{"compound": "silicon-I", "system": "As on a lattice site adjacent to a N interstitial, charge +1, spin 1/2, about C1 symmetry, nucleus: Si with 4 Si at 2.33 to 2.36 Å, 3.72 Å from the atom with the most spin, the lower in isotropic coupling's size of 2 such", "method": "DD-PBE0 on HSE06 geometries", "remark": "this charge is never the stable one", "∫(ρ↑ − ρ↓) dV over the atom's Voronoi cell [electrons]": 0.030}